| Compound | Space group | Case | Functional | Result |
|---|---|---|---|---|
| monoclinic Sc$_{6}$Zr$_{2}$O (scandium zirconium oxide) | C2/m | - | DFT-r2SCAN | elongation of the Wulff polyhedron 1.01; ECS flatness 1.033; percentage area of the main crystallographic form in the equilibrium habit 21 %; weighted surface energy γ̄ (Wulff shape) 1.29 J m-2; formation energy of a 5-nanometer particle -0.441 eV atom⁻¹; particle sphericity from the Wulff construction 0.94 |
| cubic cesium hexachlorogermanate (Cs$_{2}$GeCl$_{6}$) | Fm-3m | V$_{\mathrm{Ge}}^{0}$ center, germanium-rich environment | DFT-r2SCAN | defect formation enthalpy ΔH$_{f}$ 5.8 eV |
| orthorhombic KBaFeO$_{3}$ (potassium barium iron oxide) | Cmce | O$_{\mathrm{i}}$ center | r2SCAN+U | binding energy of a single interstitial O atom -0.04 eV; V(host + one O atom) − V(host) 6.2 Å3; change in total magnetic moment of the cell on adding one O atom 0.00 μB; abs(ΔV) for one added O atom 6.25 Å3 |
| InSeS | P21/c | - | r2SCAN+rVV10 | atomic volume 26 Å3/atom |